Calculated properties

vdW-DF3-opt2 run on Ir3Ge (I4/mcm) finished: N(E) within ~0.4 eV of EF = 0.651 states/eV per atom
optB88-vdW run on Ge₃Nb₄Ni₄Si (I4mm), +1.5% strain applied along the [110] axis finished: N(E) within ~0.4 eV of EF = 0.729 states/eV per atom
HSE06 run on HfV₁₀Zr (C2/m), (001) biaxial strain, ε = -0.8% finished: N(E) within ~0.4 eV of EF = 1.110 states/eV per atom, strain energy = 1.147 meV per atom, average in-plane normal stress (+ tensile, − compressive) = -1.647 GPa
PBEsol run on GeSi₂Sn (Imm2) finished: N(E) within ~0.4 eV of EF = 0.118 states/eV per atom, maximum zone-centre vibrational frequency of the computational cell = 434.8 cm^-1, energy relative to the composition-weighted average of SnSi₃ and SnGe₃ in their Imm2 forms = 10.01 meV per atom
r²SCAN+D3(BJ) run on Pt₄S₂Se₅Te (P3m1), biaxially strained by +1.5% in the (0001) plane, cell otherwise fixed finished: N(E) within ~0.4 eV of EF = 0.253 states/eV per atom, strain energy = 6.573 meV per atom, average in-plane normal stress (+ tensile, − compressive) = 3.300 GPa
WC run on Ni₃Pd (Fmmm) finished: N(E) within ~0.4 eV of EF = 1.512 states/eV per atom, spin polarization near EF = -63.37 %, max. atomic spin moment ms = 0.725 μB
r2SCAN run on Cu₃Ir₂ (C2/m) finished: N(E) within ~0.4 eV of EF = 0.624 states/eV per atom, maximum zone-centre vibrational frequency of the computational cell = 253.3 cm^-1
HSE06 run on N₂NiPtSr₄Zn₂ (I4/mmm) finished: N(E) within ~0.4 eV of EF = 0.565 states/eV per atom, modulus of rigidity (Hill average) = 27.92 GPa, Hill Young's modulus EH = 72.45 GPa, maximum zone-centre vibrational frequency of the computational cell = 798.9 cm^-1, energy relative to the composition-weighted average of Sr₂NiZnN and Sr₂PtZnN in their P4/mmm forms = -7.982 meV per atom, νH = 0.297
LDA run on AsGaInSb (P4/nmm) (remark: doubtful) finished: N(E) within ~0.4 eV of EF = 0.385 states/eV per atom
BEEF-vdW run on As₃Sn (Pmm2) finished: N(E) within ~0.4 eV of EF = 0.394 states/eV per atom
rVV10 run on NbS₆Ta₂ (Cm) finished: N(E) within ~0.4 eV of EF = 0.681 states/eV per atom, modulus of rigidity (Hill average) = 28.12 GPa, Hill Young's modulus EH = 71.76 GPa, maximum zone-centre vibrational frequency of the computational cell = 381.1 cm^-1, energy relative to the composition-weighted average of TaS₂ and NbS₂ in their R3m forms = -1.083 meV per atom, νH = 0.276
TM run on FeSi-type AlPt finished: N(E) within ~0.4 eV of EF = 0.238 states/eV per atom
vdW-DF-C09 run on Fe₂LaO₉RuSr₂ (P-3m1) finished: N(E) within ~0.4 eV of EF = 0.390 states/eV per atom, spin polarization near EF = -19.80 %, max. atomic spin moment ms = 2.902 μB
GAM run on Ga₃HfN₃Zr₅ (Cm) finished: N(E) within ~0.4 eV of EF = 0.377 states/eV per atom, energy relative to the composition-weighted average of Hf₂GaN and Zr₂GaN in their R3m forms = 0.220 meV per atom
LDA run on Ta6CN5 (P-31m) finished: N(E) within ~0.4 eV of EF = 0.254 states/eV per atom
PBEsol run on HfNbTa2Ge2 (Cmcm), at 10 GPa finished: N(E) within ~0.4 eV of EF = 0.457 states/eV per atom